First-principles data

With rev-vdW-DF2, we obtain for the transition state for diffusion of O into the ferromagnetic Ni(111) surface (the most weakly bound atom of an adsorbed layer of 4.2 O atoms/nm² (2 per cell), with the others left on the surface, between its most stable site up to 2.15 Å deep and that 2.15 to 4.3 Å deep) a vibrational frequency of O in the fixed host (lower of two modes across the path) of 698 cm⁻¹ and a vibrational frequency of O in the fixed host (higher of two modes across the path) of 699 cm⁻¹. Calculations on the transition state for O diffusion into Pd(111) (end states: most stable surface site and most stable subsurface site down to 2.15 Å, moving atom: the most weakly adsorbed of 6 O per cell (10.1 nm⁻²), others remain adsorbed) with rev-vdW-DF2 (remark: the highest saddle may be that of a move along the surface; rough, as the saddle is mainly a motion of other atoms; the saddle leads to a state with another adatom moved) yield a vibrational frequency of O in the fixed host (lower of two modes across the path) of 346 cm⁻¹ and a vibrational frequency of O in the fixed host (higher of two modes across the path) of 427 cm⁻¹.